Calculated properties

formula  case  method  minimum Ge–Cl bond length [Å]  longest Ge-Cl bond distance [Å]  adsorbate–surface Ge–O bond length [Å]  vertical position with respect to the top non-H surface atom prior to adsorption [Å]
hydroxylated α-Al2O3 (0001) facet with bridge-bonded OH at a surface concentration of 15.3/nm²  Ge atom (bonded to 2 Cl, and to O of the surface) of intact adsorbed GeCl2, coverage 0.73 × 10¹⁴ cm⁻²  r2SCAN+rVV10  2.29  2.32  2.05  2.1